DFT results

Task: estimate the DFT (r2SCAN) result for a neutral Ge vacancy in GeSiN2O (Cm) (under -1.5% of biaxial strain in the (001) plane (on the ordered crystal's own axes), 35-atom cell) (remark: doubtful).
Answer: cell spin magnetic moment 2 μB and largest on-site spin moment 0.591 μB

Q: What does DFT-LDA give for the (10-10) surface of MnSe (P63/mmc) (13.1 Å film) (remark: not the ground state)?
A: The mean density of states in a window of roughly ±0.2 eV centred on EF is 0.917 states/eV per atom, the spin polarization ratio near the Fermi energy is -13.39 % and the largest on-site spin moment is 3.587 μB.

Task: estimate the DFT (PBEsol) result for a neutral Cu monovacancy in CoCu (No. 187) (36 atoms per supercell) (remark: doubtful).
Answer: cell spin magnetic moment 27.05 μB

Q: What does HSE06@PBE give for In2AlP2As(11-20) (No. 156) (4.2 Å thick layer)?
A: The calculated band gap is 2.6 eV.